Formula & Space group & System & Functional & Remark & Result \\
\hline
monoclinic HfTi$_3$VN$_5$ & Cm & neutral titanium vacancy (site 3 of 3), calculated in a cell of 30 atoms & r2SCAN meta-GGA & doubtful: the cells may be in different spin or electronic states, so their differences needn't come from the stated change & mean density of states in a window of roughly ±0.4 eV centred on E$_F$ 0.275 states/eV per atom; total spin magnetic moment of the cell 3.568 Bohr magnetons \\
tetragonal TiTaSn$_4$ & I4/mcm & zirconium-for-tantalum substitution, 1/4 substitution & mBEEF & - & mean density of states in a window of roughly ±0.4 eV centred on E$_F$ 0.649 states/eV per atom \\
tetragonal PbSiGe$_6$ & I$\bar{4}$ & - & r2SCAN meta-GGA & - & mean density of states in a window of roughly ±0.4 eV centred on E$_F$ 0.037 states/eV per atom; alloy formation enthalpy from the I$\bar{4}$2d parent compounds SiGe$_3$ and PbGe$_3$ 26.48 meV per atom \\
monoclinic Co$_3$NiS$_8$ & C2/m & - & rVV10 & - & mean density of states in a window of roughly ±0.4 eV centred on E$_F$ 0.711 states/eV per atom \\
orthorhombic Ru$_3$PdAl$_4$ & Pmmm & neutral palladium antisite on the aluminum site (next to 6 Al, 2 Pd and 6 Ru), calculated in a cell of 32 atoms & r²SCAN+D3(BJ) & - & mean density of states in a window of roughly ±0.4 eV centred on E$_F$ 0.465 states/eV per atom \\
trigonal HfNb$_3$V$_2$N$_6$ & P3m1 & neutral vanadium vacancy (site 1 of 2), calculated in a cell of 48 atoms & DFT (PBEsol) & - & mean density of states in a window of roughly ±0.4 eV centred on E$_F$ 0.382 states/eV per atom \\
orthorhombic RhPtAl$_2$ & Cmmm & neutral rhodium antisite on the platinum site, calculated in a cell of 32 atoms & LAK & - & mean density of states in a window of roughly ±0.4 eV centred on E$_F$ 0.284 states/eV per atom \\
orthorhombic UTcC$_2$ & Pnma & nitrogen-for-carbon substitution (next to 2 Tc and 4 U), N doping level: 12.5% & DFT (PBEsol) & - & mean density of states in a window of roughly ±0.4 eV centred on E$_F$ 1.207 states/eV per atom \\
LaAg2Al3 & P6/mmm & neutral Ag vacancy, 36-atom cell & DFT (PBEsol) & - & mean density of states in a window of roughly ±0.4 eV centred on E$_F$ 0.338 states/eV per atom \\
tetragonal V$_3$Cr$_2$ & I4/mmm & - & DFT (PBEsol) & - & mean density of states in a window of roughly ±0.4 eV centred on E$_F$ 1.172 states/eV per atom \\
cubic Ti$_2$Ni & Fd$\bar{3}$m & platinum-for-nickel substitution, 1/8 substitution & DFT (PBEsol) & - & mean density of states in a window of roughly ±0.4 eV centred on E$_F$ 1.432 states/eV per atom \\
alpha-Ti & P63/mmc & Ir substituting for Ti, 1 in 36 & r2SCAN meta-GGA & - & mean density of states in a window of roughly ±0.4 eV centred on E$_F$ 1.191 states/eV per atom \\
orthorhombic HfTi$_5$Ga$_6$ & Immm & neutral gallium vacancy (next to 4 Ga, 2 Hf and 6 Ti), calculated in a cell of 36 atoms & r²SCAN+SOC & - & mean density of states in a window of roughly ±0.4 eV centred on E$_F$ 0.676 states/eV per atom \\
monoclinic Nb$_5$SiAs$_2$ & C2/c & - & r2SCAN meta-GGA & - & mean density of states in a window of roughly ±0.4 eV centred on E$_F$ 0.518 states/eV per atom \\
cubic MnFeSi$_2$ & Fm$\bar{3}$m & antimony-for-silicon substitution, 1/16 substitution & DFT-LDA & - & mean density of states in a window of roughly ±0.4 eV centred on E$_F$ 0.746 states/eV per atom \\
orthorhombic Cu$_2$HgSnS$_2$Te$_2$ & Fmm2 & - & AM05 & - & mean density of states in a window of roughly ±0.4 eV centred on E$_F$ 0.152 states/eV per atom \\
hexagonal SrMg$_5$ & P6/mmm & neutral magnesium antisite on the strontium site, calculated in a cell of 72 atoms & r2SCAN meta-GGA & - & mean density of states in a window of roughly ±0.4 eV centred on E$_F$ 0.538 states/eV per atom \\
monoclinic Eu$_2$SO$_6$ & C2/c & neutral interstitial hydrogen, calculated in a cell of 36 atoms & r²SCAN+SOC & - & mean density of states in a window of roughly ±0.4 eV centred on E$_F$ 0.350 states/eV per atom; total spin magnetic moment of the cell 48.82 Bohr magnetons; highest spin moment of any atom 5.975 Bohr magnetons; maximum absolute site-resolved orbital moment m$_{orb}$ 0.448 Bohr magnetons \\
ScTe & P63/mmc & - & r2SCAN meta-GGA & - & mean density of states in a window of roughly ±0.4 eV centred on E$_F$ 0.650 states/eV per atom \\
tetragonal MnCo$_2$Ga$_4$ & P4/mmm & neutral gallium vacancy, calculated in a cell of 28 atoms & r2SCAN meta-GGA & - & mean density of states in a window of roughly ±0.4 eV centred on E$_F$ 0.488 states/eV per atom; highest spin moment of any atom 3.466 Bohr magnetons \\
monoclinic Nb$_2$Cr$_3$C$_2$ & C2/m & - & OFR2 & - & mean density of states in a window of roughly ±0.4 eV centred on E$_F$ 0.632 states/eV per atom \\
MnFeCo2Ni4 & P4/mmm & Ru substituting for Co (next to 4 Mn and 8 Ni), 1 in 8 & DFT (PBEsol) & - & mean density of states in a window of roughly ±0.4 eV centred on E$_F$ 1.079 states/eV per atom; spin polarization ratio near the Fermi energy -7.32 %; highest spin moment of any atom 2.728 Bohr magnetons \\
Nb8CN3 & P-3m1 & - & HSE12s & - & mean density of states in a window of roughly ±0.4 eV centred on E$_F$ 0.358 states/eV per atom \\
orthorhombic YFe$_6$Ga$_6$ & Immm & neutral iron vacancy (site 2 of 2), calculated in a cell of 26 atoms & DFT (PBEsol) & - & mean density of states in a window of roughly ±0.4 eV centred on E$_F$ 0.649 states/eV per atom; spin polarization ratio near the Fermi energy -20.87 %; total spin magnetic moment of the cell 18.65 Bohr magnetons; highest spin moment of any atom 1.916 Bohr magnetons \\